Computed values

| Crystal | Case | Method | Remark | H(298 K) − ΣH(free reactants, 298 K) [kJ mol⁻¹] |
|---|---|---|---|---|
| pre-reactive complex for the protonolysis reaction Al(C₂H₅)₂(CH₃O) + CH₃OH → Al(C₂H₅)(CH₃O)₂ + C₂H₆ in the gas phase | spin-zero state | ωB97M-V//ωB97X-D3(BJ) | not checked against measurements | -83.7 |